TM gives Cu3NbSe3Te in R3m, #160 a theoretical largest E_g near the Fermi energy of 1.228 eV and a theoretical E_LUMO − E_HOMO of 1.228 eV.

SG4 predicts that Cs substituting for Rb (Cs_Rb) in CuK4O2RbSe in P4/mmm, #123 (sublattice concentration 1/4) (remark: doubtful) has a theoretical largest E_g near the Fermi energy of 1.173 eV.